Computed values

At the r²SCAN+rVV10 level, CaAu₆Bi₂ in P3m1, #156 shows a volume per atom of 21.0 Å^3/atom.